DFT results

formula; symmetry; case; theory; V_cryst (AIMD, 1600 K) [Å3/atom]
MgZr5In3; P63/mcm; temperature: 1600, phases: both; DFT (r2SCAN); 23.55